DFT results

Crystal, Space group, Theory, Result
CaTiPd2, P4/mmm, MS-PBEl, "near-Fermi-level density of states (DOS, window half-width ≈ 0.2 eV) 0.698 states/eV per atom"
Mg2ZnSeTe2, I-4m2, r²SCAN, density ρ 4.209 g/cm³; avg. NN distance rNN 2.631 Å; unit-cell parameter a 4.372 Å; unit-cell edge length c 18.50 Å; average of the 4 shortest interatomic distances from the Mg site 2.687 Å
FrScTe2, P63/mmc, SG4, electron band mass 0.50 m_0
Sn3Si11, "I-4m2, No. 119", PET-OMat-S (machine-learned potential), Hill shear modulus 43.68 GPa; Young's modulus E in the Hill approximation 108.9 GPa; elastic constant C11 134.5 GPa; elastic constant C12 30.00 GPa; elastic constant C13 51.05 GPa; elastic constant C33 111.9 GPa